DFT results

orthorhombic MgZnLa₂Ge₂ in Immm (on the lattice of MgZnLa2Sn2) was studied in PBEsol, where its elastic Debye temperature equals 260.1 K. Within r2SCAN-L, LaN2 in Fm-3m is found to have a formation energy of 0.2 eV per atom.